First-principles data

ZnInAsSe (R3m)
functional: r2SCAN meta-GGA
mean electron mass: 0.06 electron masses